First-principles data

Crystal, Space group, Functional, Result
MgCoMo4O8, F-43m, r²SCAN, magnetic moment 0.00 μB per atom
Ba2PtIn2As3(20-23), P-6m2, r²SCAN+rVV10, surface energy 0.86 J/m²